First-principles data

Q: What does r2SCAN-D4//ωB97X-D3(BJ) give for the electron-induced dipolar dissociation of gaseous AlCl₃(OH₂) into Cl⁻ and AlCl₂(OH₂)⁺ (remark: not checked against measurements)?
A: The thermochemical threshold energy at 0 K is 7.99 eV.

Q: What does ωB97M-V//ωB97X-D3(BJ) give for the gas-phase ion-pair formation e⁻ + AlMe2(hfac) → AlMe2⁺ + hfac⁻ + e⁻ (hfac: hexafluoroacetylacetonato) (remark: not checked against measurements)?
A: The thermochemical threshold energy at 0 K is 8.05 eV.

Q: What does PBE0-D3(BJ)//ωB97X-D3(BJ) give for the reaction TaCl₂Br₂(g) + e⁻ → TaClBr₂(g) + Cl⁻(g) (remark: not checked against measurements; a ground state's spin is unsure)?
A: The thermochemical threshold energy at 0 K is 0.94 eV.

Task: estimate the PBE0-D3(BJ)//ωB97X-D3(BJ) result for the electron-induced dipolar dissociation of gaseous FeH(CO)₄ into H⁻ and Fe(CO)₄⁺ (remark: not checked against measurements; a ground state's spin is unsure).
Answer: thermochemical threshold energy at 0 K 9.17 eV